First-principles data

Y-Rh-Au-Cd compound YRhAuCd (Pmmm, No. 47)
functional: r2SCAN meta-GGA
density of states within about 0.2 eV of the Fermi level: 0.558 states/eV per atom
mean Fermi velocity: 5.404 10⁵ m/s
Drude plasma energy (mean over directions): 5.660 eV
resistivity times mean free path, ρλ (mean over directions): 10.59 10⁻¹⁶ Ω m²

Pt2Ge (platinum germanide) (P63/mmc, No. 194), constrained to the Ni2Ge lattice
functional: r2SCAN meta-GGA
density of states within about 0.2 eV of the Fermi level: 0.345 states/eV per atom

Hf2WSSe5 (P3m1)
functional: r2SCAN+rVV10
density of states within about 0.2 eV of the Fermi level: 0.211 states/eV per atom

Ta-Rh-Ag-Cu compound TaRhAgCu (F-43m, No. 216), constrained to the TaRhCoCu lattice
functional: WC
density of states within about 0.2 eV of the Fermi level: 0.853 states/eV per atom
mean Fermi velocity: 2.804 10⁵ m/s

Pt-Ag compound PtAg3 (Pm-3m, No. 221)
functional: DFT (PBEsol)
remark: doubtful
density of states within about 0.2 eV of the Fermi level: 0.298 states/eV per atom

La-Cd-In compound La6Cd3In (Pmm2, No. 25), constrained to the La6Tl3In lattice
functional: DFT (PBEsol)
remark: doubtful
density of states within about 0.2 eV of the Fermi level: 1.294 states/eV per atom

Nb3VP4 (niobium vanadium phosphide) (P3m1, No. 156)
functional: r2SCAN meta-GGA
density of states within about 0.2 eV of the Fermi level: 0.629 states/eV per atom
shear modulus (Hill average): 93.52 GPa
Young's modulus (Hill average): 238.4 GPa
elastic constant C11: 263.2 GPa
elastic constant C12: 98.06 GPa
elastic constant C13: 152.0 GPa

Nb2S (niobium sulfide) (P4/nmm, No. 129), ε_[110] = +3%, uniaxial
functional: r2SCAN+D3(BJ)
density of states within about 0.2 eV of the Fermi level: 0.627 states/eV per atom
energy relative to the unstrained cell: 12.96 meV/atom
uniaxial stress, positive in tension: 7.813 GPa

Ca2ScSe3 (calcium scandium selenide) (Immm, No. 71)
functional: MS-PBEl
density of states within about 0.2 eV of the Fermi level: 0.411 states/eV per atom

CrB-type scandium monosilicide (Cmcm, No. 63)
functional: r2SCAN meta-GGA
density of states within about 0.2 eV of the Fermi level: 0.485 states/eV per atom
mean Fermi velocity: 4.607 10⁵ m/s

Pd-Pt compound Pd5Pt (P4/mmm, No. 123)
functional: HISS
density of states within about 0.2 eV of the Fermi level: 1.128 states/eV per atom

Zr3BN (R-3, No. 148), constrained to the Zr3CN lattice
functional: r2SCAN meta-GGA
density of states within about 0.2 eV of the Fermi level: 0.637 states/eV per atom

palladium diselenide (PdSe2) (P-3m1, No. 164), constrained to the PdTe2 lattice
functional: vdW-DF2
density of states within about 0.2 eV of the Fermi level: 0.621 states/eV per atom
mean Fermi velocity: 2.811 10⁵ m/s

MoGe (molybdenum germanide) (P213, No. 198)
functional: LAK
density of states within about 0.2 eV of the Fermi level: 0.687 states/eV per atom

Ga4N3As (P3m1, No. 156), -1.5% isotropic strain within the (10-10) plane
functional: MS-PBEl
density of states within about 0.2 eV of the Fermi level: 0.084 states/eV per atom

La-Cu-In compound LaCu4In2 (I4/mmm, No. 139)
functional: HSE06 hybrid DFT
density of states within about 0.2 eV of the Fermi level: 0.273 states/eV per atom

HfPS (P4/nmm)
functional: LDA (VWN)
density of states within about 0.2 eV of the Fermi level: 0.283 states/eV per atom

SrAg2GaSn (I4mm), on the lattice of SrAg2GaGe
functional: r2SCAN meta-GGA
density of states within about 0.2 eV of the Fermi level: 0.371 states/eV per atom
Drude plasma energy (mean over directions): 5.786 eV
Drude plasma energy (in the basal plane): 5.155 eV
Drude plasma energy (along c): 6.878 eV
resistivity times mean free path, ρλ (mean over directions): 13.65 10⁻¹⁶ Ω m²
resistivity times mean free path, ρλ (in the basal plane): 15.83 10⁻¹⁶ Ω m²

β-zirconium monosilicide (Cmcm, No. 63)
functional: LAK
density of states within about 0.2 eV of the Fermi level: 0.262 states/eV per atom
mean Fermi velocity: 5.160 10⁵ m/s

Ti2Sn (P63/mmc), +3% biaxial strain in the (0001) plane, other dimensions held
functional: r2SCAN meta-GGA
density of states within about 0.2 eV of the Fermi level: 0.549 states/eV per atom
energy relative to the unstrained cell: 30.82 meV/atom
mean in-plane stress, positive in tension: 8.336 GPa

BaSrMg4 (Imm2), on the lattice of BaSrAl4
functional: DFT-LDA
density of states within about 0.2 eV of the Fermi level: 0.791 states/eV per atom

Zr4Pt2CN (P-3m1)
functional: WC
density of states within about 0.2 eV of the Fermi level: 0.709 states/eV per atom

HfTiSb (P4/nmm)
functional: OFR2
density of states within about 0.2 eV of the Fermi level: 0.613 states/eV per atom

MnWV4 (F-43m)
functional: r2SCAN meta-GGA
density of states within about 0.2 eV of the Fermi level: 0.720 states/eV per atom
spin polarisation near the Fermi level: 69.77 %
largest spin moment on one atom: 3.552 μB